Computed values

compound & space group & functional & result & experiment \\
\hline
MnNiSn & F-43m & DFT (r2SCAN) & density 7.52 g/cm³; energy above competing phases -5 meV/atom; cohesive energy 3.91 eV/atom; states at Fermi level 0.60 per eV per atom & - \\
TaWSe4 & P-6m2 & optB86b-vdW & density 8.85 g/cm³; energy above competing phases 17 meV/atom; states at Fermi level 0.47 per eV per atom & W0.50Ta0.50Se2 (alloy, CdCl2 type, R-3m): density 8.999 g/cm³ (powder, X-ray density) \\
GeSiS4 & I-4 & DFT (r2SCAN) & density 2.72 g/cm³; energy above competing phases 8 meV/atom; cohesive energy 3.95 eV/atom & - \\
Sc2ZrAg & Fm-3m & DFT (LDA) & density 6.05 g/cm³; energy above competing phases 250 meV/atom; states at Fermi level 1.49 per eV per atom & - \\
full-Heusler ScNi2In & - & DFT (PBEsol) & density 7.79 g/cm³; energy above competing phases 7 meV/atom; states at Fermi level 0.60 per eV per atom & - \\
Hg3ZnSe4 & I-42m & r2SCAN+rVV10 & density 7.51 g/cm³; energy above competing phases 24 meV/atom; cohesive energy 2.21 eV/atom & - \\
Zn2GaPN4 & I-4 & DFT (r2SCAN) & density 5.63 g/cm³; energy above competing phases 12 meV/atom; cohesive energy 4.14 eV/atom & - \\
Nb2As4O11 & P-1 & DFT (r2SCAN) & density 4.37 g/cm³; energy above competing phases 35 meV/atom; cohesive energy 5.17 eV/atom & - \\
Ce2MgCu2 & P4/mbm & DFT (r2SCAN) & density 6.12 g/cm³; energy above competing phases -6 meV/atom; cohesive energy 3.61 eV/atom; states at Fermi level 0.97 per eV per atom & - \\
La3B2N4 & Immm & DFT (r2SCAN) & density 6.41 g/cm³; energy above competing phases -17 meV/atom; cohesive energy 6.32 eV/atom; states at Fermi level 0.12 per eV per atom & density 6.43 g/cm³ (orthorhombic, single crystal, calculated from X-ray cell, X-ray diffraction) \\
Ca3Sc2Ge3O12 garnet & - & DFT (r2SCAN) & density 4.21 g/cm³; energy above competing phases -67 meV/atom; cohesive energy 5.94 eV/atom & - \\
geikielite (MgTiO3) & - & r2SCAN+U & density 3.89 g/cm³; energy above competing phases -18 meV/atom & density 3.896 g/cm³ (geikielite, ilmenite type, 299 K, X-ray diffraction) \\
CaUPt2Ge2 & Pmn21 & DFT (r2SCAN) & density 11.41 g/cm³; energy above competing phases 11 meV/atom; cohesive energy 5.37 eV/atom; states at Fermi level 0.52 per eV per atom & - \\
Bi2OF4 & C2/c & r2SCAN+rVV10 & density 8.85 g/cm³; energy above competing phases -4 meV/atom; cohesive energy 4.04 eV/atom & - \\
ThAsTe & P4/nmm & DFT (r2SCAN) & density 8.68 g/cm³; energy above competing phases 11 meV/atom; cohesive energy 5.05 eV/atom; states at Fermi level 0.22 per eV per atom & - \\
Tb2MgGe3 & Pnma & DFT (r2SCAN) & density 6.98 g/cm³; energy above competing phases 24 meV/atom; states at Fermi level 0.16 per eV per atom & - \\
MgCd4TeS4 & I-4 & r2SCAN+rVV10 & density 4.64 g/cm³; energy above competing phases 31 meV/atom; cohesive energy 3.08 eV/atom & - \\
LaSnSbO6 & P312 & DFT (r2SCAN) & density 6.13 g/cm³; energy above competing phases -8 meV/atom; cohesive energy 5.33 eV/atom & - \\
TaS2 & P63mc & vdW-DF3-opt2 & density 7.13 g/cm³; energy above competing phases -5 meV/atom; states at Fermi level 0.79 per eV per atom & TaS2 (hexagonal, P63/mmc): density 6.86 g/cm³ \\
PmAl3 & P6_3/mmc & DFT (r2SCAN) & density 4.52 g/cm³; energy above competing phases -36 meV/atom; states at Fermi level 0.31 per eV per atom & - \\
AlGeTe3 & R-3 & r2SCAN+D4 & density 5.38 g/cm³; energy above competing phases -5 meV/atom & - \\
Y3Ru2Cu & P4/mmm & DFT (r2SCAN) & density 7.36 g/cm³; energy above competing phases 7 meV/atom; cohesive energy 5.13 eV/atom; states at Fermi level 0.53 per eV per atom & - \\
Sr4PdO6 & R-3c & DFT (r2SCAN) & density 5.65 g/cm³; energy above competing phases -28 meV/atom; cohesive energy 5.02 eV/atom & - \\
Au2TeS2 & C2/m & r2SCAN+rVV10 & density 9.41 g/cm³; energy above competing phases 237 meV/atom; cohesive energy 3.11 eV/atom; states at Fermi level 0.46 per eV per atom & - \\